Simulation summary

With scalar-relativistic r²SCAN, we obtain for an isolated neutral Li–Cs atom pair (lowest electronic state obtained, classical binary collision, repulsive part of the potential only, energy in the centre-of-mass frame) (remark: not checked against measurements) a σ_m at 100 eV of 2.57 Å², a σ_m at 300 eV of 1.28 Å², a σ_m at 1000 eV of 0.528 Å² and a σ_m at 3000 eV of 0.208 Å².
With scalar-relativistic PBE0, we obtain for an isolated system of two neutral chromium atoms (lowest electronic state obtained, classical binary collision, repulsive part of the potential only, energy in the centre-of-mass frame) (remark: not checked against measurements) a σ_m at 100 eV of 2.73 Å², a σ_m at 300 eV of 1.74 Å², a σ_m at 1000 eV of 0.985 Å² and a σ_m at 3000 eV of 0.499 Å².
With scalar-relativistic CCSD(T), we obtain for an isolated neutral Ca–Rb atom pair (lowest electronic state obtained, classical binary collision, repulsive part of the potential only, energy in the centre-of-mass frame) (remark: not checked against measurements) a σ_m at 100 eV of 4.57 Å², a σ_m at 300 eV of 2.59 Å² and a σ_m at 1000 eV of 1.24 Å².
With scalar-relativistic r²SCAN, we obtain for an isolated neutral Ne–Co atom pair (lowest electronic state obtained, classical binary collision, repulsive part of the potential only, energy in the centre-of-mass frame) (remark: not checked against measurements) a σ_m at 100 eV of 2.52 Å², a σ_m at 300 eV of 1.40 Å², a σ_m at 1000 eV of 0.668 Å² and a σ_m at 3000 eV of 0.308 Å².
Calculations on an isolated pair of neutral Ar and Sn atoms (lowest electronic state found, classical scattering by the repulsive part of the potential, by centre-of-mass energy) with scalar-relativistic ωB97M-V (remark: not checked against measurements) yield a σ_m at 100 eV of 4.59 Å², a σ_m at 300 eV of 2.67 Å², a σ_m at 1000 eV of 1.38 Å² and a σ_m at 3000 eV of 0.674 Å².
Calculations on an isolated neutral Co–Mo atom pair (lowest electronic state obtained, classical binary collision, repulsive part of the potential only, energy in the centre-of-mass frame) with scalar-relativistic CCSD(T) (remark: not checked against measurements; less sure, as one determinant describes the pair poorly) yield a σ_m at 100 eV of 3.60 Å², a σ_m at 300 eV of 2.34 Å², a σ_m at 1000 eV of 1.36 Å² and a σ_m at 3000 eV of 0.726 Å².
With scalar-relativistic ωB97M-V, we obtain for an isolated neutral Ar–Pd atom pair (lowest electronic state obtained, classical binary collision, repulsive part of the potential only, energy in the centre-of-mass frame) (remark: not checked against measurements) a σ_m at 100 eV of 3.89 Å², a σ_m at 300 eV of 2.40 Å², a σ_m at 1000 eV of 1.30 Å² and a σ_m at 3000 eV of 0.638 Å².
With scalar-relativistic r²SCAN, we obtain for an isolated neutral H–Li atom pair (lowest electronic state obtained, classical binary collision, repulsive part of the potential only, energy in the centre-of-mass frame) (remark: not checked against measurements) a σ_m at 100 eV of 0.214 Å² and a σ_m at 300 eV of 0.0570 Å².
With scalar-relativistic ωB97M-V, we obtain for an isolated pair of neutral Ar and Pb atoms (lowest electronic state found, classical scattering by the repulsive part of the potential, by centre-of-mass energy) (remark: not checked against measurements) a σ_m at 100 eV of 4.94 Å², a σ_m at 300 eV of 2.95 Å², a σ_m at 1000 eV of 1.57 Å² and a σ_m at 3000 eV of 0.802 Å².
With scalar-relativistic ωB97M-V, we obtain for an isolated neutral Cr–Sb atom pair (lowest electronic state obtained, classical binary collision, repulsive part of the potential only, energy in the centre-of-mass frame) (remark: not checked against measurements) a σ_m at 100 eV of 4.62 Å², a σ_m at 300 eV of 2.83 Å², a σ_m at 1000 eV of 1.46 Å² and a σ_m at 3000 eV of 0.766 Å².
With scalar-relativistic ωB97M-V, we obtain for an isolated neutral V–Co atom pair (lowest electronic state obtained, classical binary collision, repulsive part of the potential only, energy in the centre-of-mass frame) (remark: not checked against measurements) a σ_m at 100 eV of 2.88 Å², a σ_m at 300 eV of 1.81 Å², a σ_m at 1000 eV of 0.999 Å² and a σ_m at 3000 eV of 0.520 Å².
Calculations on an isolated pair of neutral Cd and Ir atoms (lowest electronic state found, classical scattering by the repulsive part of the potential, by centre-of-mass energy) with scalar-relativistic CCSD(T) (remark: not checked against measurements) yield a σ_m at 100 eV of 5.51 Å² and a σ_m at 300 eV of 3.59 Å².
With scalar-relativistic r²SCAN, we obtain for an isolated pair of neutral Li and W atoms (lowest electronic state found, classical scattering by the repulsive part of the potential, by centre-of-mass energy) (remark: not checked against measurements) a σ_m at 100 eV of 2.10 Å², a σ_m at 300 eV of 1.14 Å², a σ_m at 1000 eV of 0.516 Å² and a σ_m at 3000 eV of 0.218 Å².
With scalar-relativistic MP2, we obtain for an isolated pair of neutral Co and Y atoms (lowest electronic state found, classical scattering by the repulsive part of the potential, by centre-of-mass energy) (remark: not checked against measurements; less sure, as one determinant describes the pair poorly; far from CCSD(T), as second order isn't enough) a σ_m at 100 eV of 3.53 Å², a σ_m at 300 eV of 2.33 Å², a σ_m at 1000 eV of 1.35 Å² and a σ_m at 3000 eV of 0.702 Å².
Calculations on an isolated pair of neutral P and Sr atoms (lowest electronic state found, classical scattering by the repulsive part of the potential, by centre-of-mass energy) with scalar-relativistic MP2 (remark: not checked against measurements) yield a σ_m at 100 eV of 4.05 Å², a σ_m at 300 eV of 2.35 Å², a σ_m at 1000 eV of 1.11 Å² and a σ_m at 3000 eV of 0.522 Å².
Calculations on an isolated neutral Te–Cs atom pair (lowest electronic state obtained, classical binary collision, repulsive part of the potential only, energy in the centre-of-mass frame) with scalar-relativistic ωB97M-V (remark: not checked against measurements) yield a σ_m at 100 eV of 6.51 Å², a σ_m at 300 eV of 3.99 Å², a σ_m at 1000 eV of 2.19 Å² and a σ_m at 3000 eV of 1.15 Å².
Calculations on an isolated neutral In–Sn atom pair (lowest electronic state obtained, classical binary collision, repulsive part of the potential only, energy in the centre-of-mass frame) with scalar-relativistic Hartree-Fock (remark: not checked against measurements) yield a σ_m at 100 eV of 5.52 Å², a σ_m at 300 eV of 3.62 Å², a σ_m at 1000 eV of 2.03 Å² and a σ_m at 3000 eV of 1.10 Å².
With scalar-relativistic MP2, we obtain for an isolated neutral Rb–Pb atom pair (lowest electronic state obtained, classical binary collision, repulsive part of the potential only, energy in the centre-of-mass frame) (remark: not checked against measurements) a σ_m at 100 eV of 5.76 Å², a σ_m at 300 eV of 3.59 Å², a σ_m at 1000 eV of 2.02 Å² and a σ_m at 3000 eV of 1.10 Å².
With scalar-relativistic LDA, we obtain for an isolated neutral Hf–Ir atom pair (lowest electronic state obtained, classical binary collision, repulsive part of the potential only, energy in the centre-of-mass frame) (remark: not checked against measurements) a σ_m at 100 eV of 4.95 Å², a σ_m at 300 eV of 3.45 Å², a σ_m at 1000 eV of 2.13 Å² and a σ_m at 3000 eV of 1.27 Å².
With scalar-relativistic r²SCAN, we obtain for an isolated neutral Nb–Ag atom pair (lowest electronic state obtained, classical binary collision, repulsive part of the potential only, energy in the centre-of-mass frame) (remark: not checked against measurements) a σ_m at 100 eV of 4.81 Å², a σ_m at 300 eV of 3.10 Å², a σ_m at 1000 eV of 1.80 Å² and a σ_m at 3000 eV of 0.969 Å².
With scalar-relativistic CCSD(T), we obtain for an isolated pair of neutral Ti and Pd atoms (lowest electronic state found, classical scattering by the repulsive part of the potential, by centre-of-mass energy) (remark: not checked against measurements) a σ_m at 100 eV of 3.81 Å², a σ_m at 300 eV of 2.42 Å², a σ_m at 1000 eV of 1.36 Å² and a σ_m at 3000 eV of 0.702 Å².
Calculations on an isolated pair of neutral Nb and Tc atoms (lowest electronic state found, classical scattering by the repulsive part of the potential, by centre-of-mass energy) with scalar-relativistic PBE0 (remark: not checked against measurements) yield a σ_m at 100 eV of 4.31 Å², a σ_m at 300 eV of 2.95 Å², a σ_m at 1000 eV of 1.74 Å² and a σ_m at 3000 eV of 0.916 Å².
With scalar-relativistic CCSD(T), we obtain for an isolated neutral Ni–I atom pair (lowest electronic state obtained, classical binary collision, repulsive part of the potential only, energy in the centre-of-mass frame) (remark: not checked against measurements) a σ_m at 100 eV of 4.32 Å².
With scalar-relativistic LDA, we obtain for an isolated pair of neutral Ti and Ni atoms (lowest electronic state found, classical scattering by the repulsive part of the potential, by centre-of-mass energy) (remark: not checked against measurements) a σ_m at 100 eV of 2.94 Å², a σ_m at 300 eV of 1.83 Å², a σ_m at 1000 eV of 1.00 Å² and a σ_m at 3000 eV of 0.518 Å².